compound  space group  method  remark  computed G₀W₀ gap [eV]
La₂Ti₃O₉  C2/m  G₀W₀@r2SCAN  -  3.79
NdZnSbO  P4/nmm  G₀W₀@r2SCAN  4f levels left out  0.92
Ca₂Cl₃F  C2/m  G₀W₀@r2SCAN  -  8.37
Lu₂Ge₂O₇ (lutetium digermanate)  C2/m  G₀W₀@r2SCAN  -  6.62